Calculated properties

## Pb2TeCl2 (space group R-3m)
r²SCAN+rVV10 results
mass per unit volume: 6.402 g/cm3
⟨d_NN⟩: 2.985 Å
unit cell dimension a: 4.483 Å
cell length c: 27.40 Å
average Cl-site bond length (3 nearest neighbors): 2.921 Å